DFT results

Formula & Symmetry & Method & Remark & Mixing enthalpy with respect to P4/mmm Mg₃Ir₂Ag and P4/mmm Cd₃Ir₂Ag [meV atom⁻¹] \\
\hline
MgCd₅Ir₄Ag₂ & I4/mmm, tetragonal & DFT-LDA & doubtful: it includes the strain energy of another functional's geometry & -9.036 \\